Calculations on the decomposition of CH4* to CH3* + H* on the Al/Ni termination of NiAl(110) in the presence of preadsorbed aluminum (12.8 atoms/nm²) (cell cross-section 0.94 nm^2) with harmonic transition-state theory on RPBE//rev-vdW-DF2 yield a 200 °C forward rate constant, log10(k/s⁻¹) of -6.1, a 300 °C forward rate constant, log10(k/s⁻¹) of -3.3, a 400 °C forward rate constant, log10(k/s⁻¹) of -1.3 and a log10 of the reaction probability per gas-surface collision at 300 °C of -15.8.
Calculations on the Ir_Ga defect in ZnGaInO4 in P2/m (Ga and Zn ordered in rows, charge +3, spin 1/2, about Cs symmetry, nucleus: In with 6 O at 2.15 to 2.23 Å, 4.87 Å from the atom with the most spin) with HSE06 (remark: the isotropic part lacks core polarization) yield a smallest-magnitude principal value of the ¹¹⁵In hyperfine tensor of -12.6 MHz, an intermediate-magnitude principal value of the ¹¹⁵In hyperfine tensor of -12.6 MHz and a principal ¹¹⁵In hyperfine coupling constant of largest magnitude of -13.1 MHz.
Calculations on the gas-phase reaction MoOCl4 + Si(OH)(CH3)(OSiH3)2 → Mo(OSi(CH3)(OSiH3)2)(OH)Cl4 (second reactant: a molecular model of a silanol beside a methyl; surface modeled: a low-k organosilicate) with transition-state theory with Eckart tunneling on PW6B95-D3(BJ)//ωB97X-D3(BJ) (ωB97X-V for some structures) (remark: not checked against measurements) yield a log10 rate constant (cm3 molecule-1 s-1, 100 °C, high-P limit) of -27.6, a log10 rate constant (cm3 molecule-1 s-1, 200 °C, high-P limit) of -25.4, a log10 rate constant (cm3 molecule-1 s-1, 300 °C, high-P limit) of -23.9 and a log10 rate constant (cm3 molecule-1 s-1, 400 °C, high-P limit) of -22.8.
With r2SCAN with HSE06 band edges, we obtain for the Zr_Cd defect in zinc-blende CdS (remark: a further charge may be stable) a maximum stable charge state, q_max of 2 e and a lowest stable net charge of 0.00 e.
With PBEsol, we obtain for substitutional P on the Al site at the Σ3 (111)[1-10] symmetric tilt grain boundary of CsCl-type IrAl (areal solute density 1/0.62 nm⁻²) (remark: not checked against measurements; the fracture surfaces are metastable) a solute-induced change in the work of separation per solute atom in the Rice-Wang model, lowest-energy site on either fracture surface (negative = embrittling) of -1.71 eV.
With ωB97M-V//r2SCAN+rVV10, we obtain for the reaction O-H* + HfCl4 → O-HfCl3* + HCl at a full inhibitor layer of ethanol (bound by EtOH + OH* → C2H5O* + H2O; 5.4 per nm²), less one molecule per cell, on amorphous Al2O3 with 7.2 OH per nm² (1.11 nm² cell) (remark: not checked against measurements; one patch of a glass that a learned potential made; the slab has a lower form) a ΔE‡ relative to the separated reactants of -0.75 eV, an activation barrier from the adsorbed state of 0.92 eV, a ΔE_TS, inhibited minus uninhibited surface, each at its best site of 1.17 eV, a reaction energy to the adsorbed products, relative to the separated reactants of -0.80 eV and a reaction energy including product desorption, relative to the separated reactants of -1.10 eV.
With r2SCAN, we obtain for an O atom (bonded to 4 In at 2.12 to 2.22 Å) (the lower in coupling of 2 such) in amorphous In2O3 (defect-free, quenched sample 3) (remark: such values missed their lab check; a learned potential made the glass) a C_Q (e²qQ/h) of ¹⁷O of -2.50 MHz and an electric field gradient asymmetry parameter of 0.05.
Calculations on gaseous RhHF2 (name: difluorohydridorhodium) with CCSD(T)//ωB97X-D3(BJ) (remark: not checked against measurements) yield a vertical ionisation energy (VIE) of 10.84 eV, an adiabatic IE of 10.68 eV, an EA (vertical) of 2.74 eV, an EA (adiabatic) of 2.99 eV and a vertical detachment energy of the anion of 3.28 eV.